Computed values

crystal  functional  remark  d(Nb–Se) to the nearest neighbour at q = -1 [Å]  Bader charge of Nb for the defect in charge state -1 [e]  d(H–Se) to the nearest neighbour at q = -1 [Å]  Δz of H above the outermost atomic plane (q = -1) [Å]  Bader charge of H for the defect in charge state -1 [e]
substitutional Nb on the W site with an adjacent H adatom in freestanding single-layer 2H-WSe₂  HSE06  the same atoms are lower as another defect; such sites, shapes and spins missed their lab check  2.56  1.46  1.55  1.19  -0.10